Calculated properties

Formula & Case & Theory & Remark & Result \\
\hline
Si(100)-(2×1), with one Cl on each dimer atom & one impact of a neutral 25 eV Cl atom, incident along the normal, on a line that passes 1.91 Å from Si 1.2 Å below the top and 0.14 Å from Si 2.5 Å below the top, slab at 0 K, depths below the host's highest atom, negative above it & r2SCAN molecular dynamics & one trajectory, not a mean & E$_{kin}$,slab(t = 33.3 fs) 0.21 eV; E$_{kin}$,slab(t = 38.6 fs) 0.27 eV; E$_{kin}$,slab(t = 51.7 fs) 7.80 eV; E$_{kin}$,slab(t = 90.5 fs) 11.94 eV; E$_{kin}$,slab(t = 257.4 fs) 5.79 eV; E$_{kin}$,slab(t = 383.4 fs) 4.67 eV \\
amorphous SiO$_2$ with a free OH surface concentration of 1.4 × 10¹⁴ cm⁻² & one impact of a neutral 25 eV Ne atom, incidence ⊥ surface, O 0.34 Å off the incident axis at depth 0.6 Å, Si 1.46 Å off it at depth 1.2 Å, slab T = 0 K, depth from the top host atom (+ below, − above) & r2SCAN molecular dynamics & the total energy wasn't well conserved; one trajectory, not a mean; a learned potential made the glass & E$_{kin}$,slab(t = 365.4 fs) 7.16 eV \\